SevenNet-0 (machine-learned potential) gives InNb2O6 [C2/m] (at a pressure of 4 GPa) a volume of 13.2 Å³/atom.
r²SCAN gives SnCd4Se5 [I4/mmm] a volume of 23.9 Å³/atom.
PBEsol gives Ni3Pt3GeSi2 [I-4m2] a volume of 14.2 Å³/atom.
HSE06+D3(BJ) gives TiSn2NbSe8 [P3m1] (-2% biaxial strain in the (0001) plane) a volume of 21.8 Å³/atom.
PBEsol gives Ga4CuNi5 [P4/mmm] a volume of 11.6 Å³/atom.
LDA predicts that Ag6SrAs2 [P4/mmm] (at a pressure of 3 GPa) has a volume of 18.1 Å³/atom.
PBEsol predicts that InScSe2 [C2/m] (remark: doubtful: it relaxed to a cell whose proportions differ from the given one's by over 8%) has a volume of 24.6 Å³/atom.
HSE06 predicts that CoPt2Nb [P4/mmm] has a volume of 14.2 Å³/atom.